crystal & space group & system & method & result & experimental value \\
\hline
Ga$_3$Ni$_3$Ge$_2$ (11-20) & R3m & no spin & r2SCAN meta-GGA & E$_{vac}$ − E$_F$ 4.76 eV & - \\
TlTa$_{36}$Si$_{17}$C$_{18}$ & P-6m2 & - & r2SCAN meta-GGA & formation energy per atom -0.54 eV/atom & - \\
Sr3SnSe4 & I-43m & As on Se's site & the study of a defect (r2SCAN, against HSE06's band edges, with one trapped carrier's self-interaction removed) & defect formation energy (DFE) with E$_F$ at the center of the band gap, under defect-favoring growth conditions 0.49 eV & - \\
FeMg$_4$O$_5$ & I4/m & - & r2SCAN+U & bulk modulus B$_0$ 168 GPa & Mg0.8Fe0.2O (alloy, rock-salt, Fm-3m): bulk modulus 158 GPa (300 K, isothermal, second-order Birch-Murnaghan fit, X-ray diffraction) \\
AlIr$_2$Ta$_2$Sb & I-42d & - & GGA-PBEsol & formation energy per atom -0.57 eV/atom & - \\
BaSr8CaSi4Se8 & R-3m & - & r2SCAN meta-GGA & net magnetic moment μ 0.00 μB per atom & - \\
TaNb38O40 & P1 & neutral O vacancy, O-rich & r2SCAN meta-GGA & formation energy 1.83 eV & - \\
Al$_8$Ag$_{71}$Ni & Pm & - & r2SCAN meta-GGA & ρ 9.72 g/cm3; signed distance to the hull of all other phases (positive above) 44 meV atom⁻¹; crystal binding energy relative to isolated atoms 2.97 eV/atom; D(E$_F$) 0.27 per eV per atom & - \\
MnCo10Ga9 & I4/m & - & r2SCAN meta-GGA & rigidity modulus 89 GPa; E 228 GPa & - \\
Pd5AgAu3In & P4/mmm & - & r2SCAN meta-GGA & net magnetic moment μ 0.00 μB per atom & - \\
ReNb$_7$Ta$_7$RhO$_{40}$ & Cm & - & r2SCANh & theoretical VBM–CBM gap 2.64 eV & - \\
MoAs$_2$S (001) & P-1 & - & r2SCAN+rVV10 & E$_{vac}$ − E$_F$ 4.67 eV & - \\
V5Ni2Si & Pmm2 & - & r2SCAN meta-GGA & rigidity modulus 111 GPa; E 283 GPa & - \\
TiB$_{31}$CN$_{31}$ & R3m & - & r2SCAN meta-GGA & volume per atom 6.1 Å^3/atom & - \\
Pt$_2$Ti$_4$C$_2$N (0001) & P-3m1 & - & GGA-PBEsol & E$_{vac}$ − E$_F$ 4.49 eV & - \\
Sc$_5$Si$_2$Sb$_2$ (100) & Cmce & - & r2SCAN meta-GGA & E$_{vac}$ − E$_F$ 4.43 eV & - \\
RbAgTe & P213 & - & GGA-PBEsol & bulk modulus B$_0$ 25 GPa & - \\
ScLu$_3$O$_6$ & R-3 & - & HSE06 hybrid DFT & theoretical VBM–CBM gap 6.11 eV & - \\
Sb$_4$TeSe$_5$ & P2/m & - & HSE06 hybrid DFT & theoretical lowest direct bandgap 0.46 eV; bandgap calculated with spin–orbit coupling (SOC) 0.30 eV & - \\
Al$_2$Ti$_6$N (101) & I4/mmm & - & r2SCAN meta-GGA & E$_{vac}$ − E$_F$ 4.22 eV & - \\
silver tellurite & P2$_1$/c & - & r2SCAN meta-GGA & net magnetic moment μ 0.00 μB per atom & - \\
CsTlTe2 & C2/c & - & r2SCAN+rVV10 & bulk modulus B$_0$ 15 GPa & - \\
AlCu$_{17}$P$_9$ & Pmm2 & - & r2SCAN meta-GGA & net magnetic moment μ 0.00 μB per atom & - \\
Sn$_5$Se$_8$ & R-3m & - & r2SCAN+rVV10 & volume per atom 27.2 Å^3/atom & - \\
Ti6IrSnO & Pmn21 & (001) surface & GGA-PBEsol & γ$_{surf}$ 1.91 J m⁻² & - \\
Sr4Zr3N5 & R-3m & - & r2SCAN meta-GGA & formation energy per atom -1.25 eV/atom & - \\
AlSiAs4Te3 & P-3 & - & r2SCAN+rVV10 & net magnetic moment μ 0.00 μB per atom & - \\
NaCa2SmS4 & Cmmm & - & r2SCAN meta-GGA & ρ 3.40 g/cm3; signed distance to the hull of all other phases (positive above) 1 meV atom⁻¹ & - \\
AlAuO$_2$ & R-3m & - & HSE06 hybrid DFT & theoretical lowest direct bandgap 2.71 eV; bandgap calculated with spin–orbit coupling (SOC) 1.67 eV & - \\
Nb$_5$Sr$_4$O$_{15}$ (100) & C2/m & - & r2SCAN meta-GGA & γ$_{surf}$ 1.43 J m⁻² & - \\
Ta5Nb2Ge4C4 & P2/m & - & r2SCAN meta-GGA & ρ 11.14 g/cm3; signed distance to the hull of all other phases (positive above) 77 meV atom⁻¹; crystal binding energy relative to isolated atoms 7.03 eV/atom; D(E$_F$) 0.38 per eV per atom & - \\
GaInMgF$_6$ & Pnma & - & r2SCAN meta-GGA & bulk modulus B$_0$ 49 GPa & - \\